OH-terminated α-cristobalite SiO2(101) with 4.9 single Si-OH groups per nm², gain peak (mostly the O-H stretch of weakly hydrogen-bonded OH bonded to Si; the highest in wavenumber of 3 such) in the infrared difference spectrum (after less before, reacting groups only, field normal to the surface, 20 cm-1 line width) of the step Hf-O-H* + ZrCl4 → Hf-O-ZrCl3* + HCl (earlier: HfCl4 binds at O-H and loses Cl as HCl, then H2O replaces the grafted group's Cl with OH, releasing HCl (three times)), 1.6 nm² cell; r²SCAN+rVV10 (remark: such values missed their lab check in r2SCAN+rVV10; the product may have lower forms); harmonic wavenumber: 3777 cm-1